Niobium on the gallium site in zinc blende AsGa was studied in r2SCAN with HSE06 band edges (remark: such peaks were too low in GaN), where its photoluminescence peak energy for radiative recombination of a conduction-band electron with the defect in charge state +1 equals 0.93 eV.

atomic F adsorbed on Mo(321) was studied in detailed balance with unit sticking on rev-vdW-DF2 (remark: this method missed its lab check on binding energies), where its log10(k_d/s⁻¹) for desorption at 200 °C equals -46.7, its log10(k_d/s⁻¹) for desorption at 300 °C equals -36.0 and its log10(k_d/s⁻¹) for desorption at 400 °C equals -28.5.

The etch step (*Si)SiF3 + H2O(g) → *SiH + SiF3(OH)(g) (H2O breaking the last Si-Si back bond; once the site has reacted with 2 HF) on Si(110) with a monolayer of H (one on each outermost Si atom) (lateral cell size: 1.25 nm²) was studied in transition-state theory on HSE06-D3(BJ)//r2SCAN+rVV10 with a ωB97M-V cluster correction (remark: r2SCAN+rVV10 missed its lab check on barriers), where its log10(r/s⁻¹) for barrier crossing per vacant site from the gas at 1 Torr and 25 °C equals -15.3, its log10(r/s⁻¹) for barrier crossing per vacant site from the gas at 1 Torr and 250 °C equals -8.0, its log10(r/s⁻¹) for barrier crossing per vacant site from the gas at 1 Torr and 600 °C equals -4.0 and its common logarithm of the rate coefficient in s⁻¹ for crossing the barrier from the adsorbed state at 25 °C equals -9.3.

wurtzite GaN alloyed with Zn and Ti at 12.5% and 12.5% of the cation sites, respectively (cell and ions relaxed to zero stress, single Ga36Zn6Ti6N48 SQS cell) was studied in HSE (remark: not checked against measurements), where its unit-cell parameter a equals 3.213 angstrom and its c-axis lattice constant equals 5.180 angstrom.